DFT results

When rhombohedral cobalt sesquioxide [R-3, #148] is calculated with r2SCAN+U, the CBM effective mass is 1.80 mₑ.

When trigonal Cs2GdTmS4 [P-3m1, #164] is calculated with r2SCAN+rVV10, the CBM effective mass is 0.56 mₑ.

We ran DFT (r2SCAN) on monoclinic Cs4Rb2Zn2O5 [Cm, #8] and found that its CBM effective mass is 0.42 mₑ.

We ran DFT (r2SCAN) on tetragonal LiMgPdF6 [P42nm, #102] and found that its CBM effective mass is 2.70 mₑ.

We ran r2SCAN+U on rhombohedral NiIn2GeO6 [R3, #146] and found that its CBM effective mass is 0.25 mₑ.

When monoclinic Cs5Ga3Se7 [C2/m, #12] is calculated with r2SCAN+rVV10, the CBM effective mass is 1.10 mₑ.

We ran r2SCAN+rVV10 on monoclinic K3Pm2TmSe6 [C2/m, #12] and found that its CBM effective mass is 0.53 mₑ.

We ran r2SCAN+U+rVV10 on triclinic Na2CrSnBr6 [P1, #1] and found that its CBM effective mass is 4.80 mₑ.

We ran r2SCAN+rVV10 on rhombohedral diindium triselenide [R-3, #148] and found that its CBM effective mass is 0.07 mₑ. Experimentally, In2Se3 (phase not stated) has an electron mass of 0.24 m_e.

We ran r2SCAN+rVV10 on Rb3SeF [Pm-3m] and found that its CBM effective mass is 0.29 mₑ.

We ran DFT (r2SCAN) on triclinic NaFeHfS3 [P-1, #2] and found that its CBM effective mass is 1.00 mₑ.

We ran r2SCAN+U on Na2Ba6Mn2Ta2O17 [P-3m1] and found that its CBM effective mass is 5.30 mₑ.